Calculated properties

## RBBF (RbBe₂(BO₃)F₂) (space group R3̄c, no. 167)
r²SCAN with spin–orbit coupling results
valence-band spin splitting: 0.00 meV
spin-splitting parameter α of the valence band: 0.00 eV Å
energy separation of the spin-split conduction bands: 0.00 meV
CB spin-splitting coefficient α: 0.00 eV Å

## CdPa2O6 (space group Immm)
r²SCAN with spin–orbit coupling results
valence-band spin splitting: 0.00 meV
spin-splitting parameter α of the valence band: 0.00 eV Å
energy separation of the spin-split conduction bands: 0.00 meV
CB spin-splitting coefficient α: 0.00 eV Å

## BaLaAuSeS₂ (space group Cmcm, no. 63)
r²SCAN with spin–orbit coupling results
valence-band spin splitting: 0.00 meV
spin-splitting parameter α of the valence band: 0.00 eV Å
energy separation of the spin-split conduction bands: 0.00 meV
CB spin-splitting coefficient α: 0.00 eV Å

## C₁₁H₁₃FN₂O₅ (space group P1̄, no. 2)
r²SCAN with spin–orbit coupling results
valence-band spin splitting: 0.00 meV
spin-splitting parameter α of the valence band: 0.00 eV Å
energy separation of the spin-split conduction bands: 0.00 meV
CB spin-splitting coefficient α: 0.00 eV Å

## Sr₂(HF₂)(PF₆)F₂ (space group P1̄, no. 2)
r²SCAN with spin–orbit coupling results
valence-band spin splitting: 0.00 meV
spin-splitting parameter α of the valence band: 0.00 eV Å
energy separation of the spin-split conduction bands: 0.00 meV
CB spin-splitting coefficient α: 0.00 eV Å

## C₁₂H₁₇Cl₃N₂Pd (space group P1̄, no. 2)
r²SCAN with spin–orbit coupling results
valence-band spin splitting: 0.00 meV
spin-splitting parameter α of the valence band: 0.00 eV Å
energy separation of the spin-split conduction bands: 0.00 meV
CB spin-splitting coefficient α: 0.00 eV Å

## SrAl2Cl8 (space group I41/acd)
r²SCAN with spin–orbit coupling results
valence-band spin splitting: 0.00 meV
spin-splitting parameter α of the valence band: 0.00 eV Å
energy separation of the spin-split conduction bands: 0.00 meV
CB spin-splitting coefficient α: 0.00 eV Å

## Li3TaO4 (space group P2/c)
r²SCAN with spin–orbit coupling results
valence-band spin splitting: 0.00 meV
spin-splitting parameter α of the valence band: 0.00 eV Å
energy separation of the spin-split conduction bands: 0.00 meV
CB spin-splitting coefficient α: 0.00 eV Å

## strontium aluminum fluoride (SrAlF₅) (space group C2/c, no. 15)
r²SCAN with spin–orbit coupling results
valence-band spin splitting: 0.00 meV
spin-splitting parameter α of the valence band: 0.00 eV Å
energy separation of the spin-split conduction bands: 0.00 meV
CB spin-splitting coefficient α: 0.00 eV Å

## CsTi3O(PO4)(P2O7)2 (space group Cm)
r²SCAN with spin–orbit coupling results
valence-band spin splitting: 2 meV
energy separation of the spin-split conduction bands: 13 meV

## Na₃ZnH₅ (space group I4/mcm, no. 140)
r²SCAN with spin–orbit coupling results
valence-band spin splitting: 0.00 meV
spin-splitting parameter α of the valence band: 0.00 eV Å
energy separation of the spin-split conduction bands: 0.00 meV
CB spin-splitting coefficient α: 0.00 eV Å

## C16H17NO5 (space group P-1)
r²SCAN with spin–orbit coupling results
valence-band spin splitting: 0.00 meV
spin-splitting parameter α of the valence band: 0.00 eV Å
energy separation of the spin-split conduction bands: 0.00 meV
CB spin-splitting coefficient α: 0.00 eV Å